First-principles data

Q: What does LAK give for the neutral Te self-interstitial (Teᵢ) in orthorhombic BaSn₂Te₃ (barium tin telluride) [Pmc2₁, no. 26] (24-site supercell, all Δμ = 0 relative to the elemental phases) (remark: doubtful: it includes the strain energy of another functional's geometry)?
A: The formation energy is 1.65 eV.

Task: estimate the BEEF-vdW result for a neutral vacancy on the Hf sublattice (V(Hf)) in hexagonal HfAuAl intermetallic [P6₃/mmc, no. 194] (36-site supercell, all Δμ = 0 relative to the elemental phases) (remark: doubtful: it includes the strain energy of another functional's geometry).
Answer: formation energy 1.14 eV

Task: estimate the mBEEF result for a Se dopant on a P site (Se(P)) in tetragonal Y₂Rh₅P₂ (yttrium rhodium phosphide) [P4/mmm, no. 123] (1/8 substitution) (remark: doubtful: it includes the strain energy of another functional's geometry).
Answer: substitution energy 1.28 eV

Task: estimate the HSE06 result for the (110) facet of orthorhombic Rh₃Co₇ intermetallic [Amm2, no. 38] (d_slab = 7.8 Å).
Answer: density of states within about 0.2 eV of the Fermi level 0.272 states/eV per atom, spin polarisation near the Fermi level -4.90 % and largest spin moment on one atom 2.317 μB